According to DFT (PBEsol), diffusion of Zr along the fcc Cu Σ5 (310)[001] symmetric tilt GB (remark: the same calculation in r2SCAN missed its lab check; may depend on the cell's width) has an activation energy including any defect formation (along [001]) of 2.26 eV, an activation energy in the easiest direction minus the bulk's of 0.59 eV and an activation energy in the easiest direction minus the bulk's, plus the segregation energy of -1.10 eV.
According to DFT (r2SCAN), Cl diffusion along the Σ13 (431)[-111] symmetric tilt grain boundary in bcc Mo (remark: this method missed its lab check) has an activation energy including any defect formation (along [-111]) of 0.80 eV, an activation energy including any defect formation (along [2-57]) of 2.51 eV, an activation energy in the easiest direction minus the bulk's of -2.27 eV and an activation energy in the easiest direction minus the bulk's, plus the segregation energy of -4.01 eV.
At the DFT (PBEsol) level, migration of Pd atoms through the bulk rhodium lattice (remark: the same calculation in r2SCAN missed its lab check) shows an activation energy including any defect formation of 3.94 eV.
According to DFT (PBEsol), W diffusion along the (11-22)[1-100] symmetric tilt grain boundary in hcp Ru (remark: the same calculation in r2SCAN missed its lab check) has an activation energy including any defect formation (along [1-100]) of 4.55 eV, an activation energy including any defect formation (along [11-2-3]) of 3.86 eV, an activation energy in the easiest direction minus the bulk's of -1.69 eV and an activation energy in the easiest direction minus the bulk's, plus the segregation energy of -1.87 eV.
At the RPBE level, W self-diffusion along the Σ3 (112)[1-10] symmetric tilt grain boundary in bcc W (remark: the same calculation in r2SCAN missed its lab check) shows an activation energy including any defect formation (along [1-10]) of 4.39 eV, an activation energy including any defect formation (along [11-1]) of 4.17 eV and an activation energy in the easiest direction minus the bulk's of -0.70 eV.